Task: estimate the ωB97X-D3(BJ) result for gaseous Cr(CO)4(SMe2)⁺ (doublet, cation of: tetracarbonyl(dimethyl sulfide)chromium) (remark: a ground state's spin is unsure).
Answer: maximum C-Cr-S angle 170 degrees